Crystal & Space group & Method & Unit-cell parameter a [Å] & Unit-cell parameter b [Å] & Cell length c [Å] \\
\hline
HfZr11Al12 & Imm2 & DFT (r2SCAN) & 8.546 & 10.08 & 10.90 \\